When pyrochlore In2Pt2O7 is calculated with HSE, the net spin moment is 0.00 Bohr magnetons per atom. We ran r²SCAN on CoFeP2 (space group P21/c) and found that its density ρ is 6.58 g/cc, its energy relative to competing phases is -10 meV atom⁻¹, its E_coh per atom is 4.53 eV/atom and its density of states at the Fermi level is 0.14 per eV per atom. We ran r²SCAN on Ta3AlO6 (space group P63/mcm) and found that its density ρ is 10.16 g/cc and its E_coh per atom is 7.14 eV/atom. When Ga5Zn3La2 (space group P-4m2) is calculated with GGA-PBEsol, the ΔHf is -0.55 eV/atom.